LAK ΔSCF on r2SCAN geometries gives an O atom (neighbours Ga at 1.89 Å (which has 4 O), Zn at 2.02 Å (4 O), In at 2.27 Å (6 O), In at 2.35 Å (6 O)) in amorphous oxide with a metal composition of In:Ga:Zn = 2:1:1 (no defects, quench #6) (remark: not checked against measurements; a learned potential made the glass) an O 1s core-level binding energy shift relative to the O average in the defect-free film of 0.00 eV.

HSE06 ΔSCF on r2SCAN geometries gives an O atom (neighbours Zn at 1.89 Å (which has 4 O), Zn at 1.96 Å (4 O), In at 2.05 Å (6 O)) in amorphous In-Ga-Zn oxide (In:Ga:Zn = 1:3:6) (defect-free, quenched sample 4) (remark: not checked against measurements; a learned potential made the glass) an O 1s core-level binding energy shift relative to the O average in the defect-free film of -0.59 eV.

HSE06 ΔSCF on r2SCAN geometries gives an O atom (neighbours Zn at 2.01 Å (which has 4 O), In at 2.16 Å (6 O), In at 2.17 Å (7 O), In at 2.44 Å (6 O)) in amorphous oxide with a metal composition of In:Ga:Zn = 4:1:1 (no defects, quench #4) (remark: not checked against measurements; a learned potential made the glass) an O 1s core-level binding energy shift relative to the O average in the defect-free film of -0.44 eV.

PBEsol ΔSCF on r2SCAN geometries gives a defect pair of an aluminum-for-zirconium substitution and interstitial hydrogen in HfZrO4 (hafnium zirconate) in Pc (polar orthorhombic phase, Hf and Zr in alternate (001) planes, charge 0, atom: O with 2 Hf at 2.04 to 2.15 Å and 1 Zr at 2.05 Å, 1.8 Å from the defect) (remark: such values missed their lab check) an oxygen 1s core-electron binding energy minus its value at the same site in the defect-free lattice of -0.39 eV and an O 1s XPS chemical shift vs. the mean of all oxygen sites in the defect-free crystal of -0.16 eV.

r2SCAN ΔSCF gives an O atom (neighbours In at 2.08 Å (which has 6 O), In at 2.22 Å (6 O), Zn at 2.25 Å (5 O), In at 2.27 Å (6 O)) in amorphous In-Zn-O with In:Zn = 5:1 (no defects, quench #2) (remark: not checked against measurements; a learned potential made the glass) an O 1s core-level binding energy shift relative to the O average in the defect-free film of -0.40 eV.

LAK ΔSCF on r2SCAN geometries gives an O atom (of a hydroxyl; neighbours In at 2.18 Å (which has 5 O), In at 2.26 Å (4 O); H at 0.975 Å; 0.98 Å from the defect) at interstitial H (charge -1; as a hydroxyl; nearest metals Ga at 2.4 Å, In at 2.5 Å, Zn at 2.6 Å, In at 2.6 Å and Ga at 3.5 Å) in a-InGaZnO4 cooled at a rate of 3 × 10¹² K/s (remark: a learned potential made the glass; metals trap two of the electrons, and in HSE06 such forms are almost never as stable as charge +1; includes a lasting rearrangement of the glass; without the cell's charged background, about 0.2 eV higher per unit of positive charge) an O 1s core-level binding energy shift relative to the O average in the defect-free film of 0.53 eV.

r2SCAN ΔSCF predicts that a zirconium-for-silicon substitution in low quartz (silicon(IV) oxide) (charge 0, atom: O with 2 Si at 1.62 to 1.63 Å, 3.4 Å from the defect) (remark: such values missed their lab check) has an O 1s binding energy shift with respect to the pristine bulk of 0.10 eV, an O 1s initial-state CLS vs. defect-free bulk of 0.18 eV and a final-state term of the O 1s CLS (referenced to the defect-free bulk) of -0.08 eV.

HSE06 ΔSCF on HSE06+D3(BJ) geometries predicts that an O atom (bonded to 1 H at 0.96 Å and 2 Al at 1.80 to 1.86 Å; 1.7 Å into the amorphous Al2O3 from the interface) in a stack of amorphous Al2O3 on monolayer MoS2 (remark: atoms' shifts narrowly missed their lab check; one small model of the interface) has an O 1s core-level shift with respect to the mean binding energy in the a-Al2O3 interior of 1.87 eV.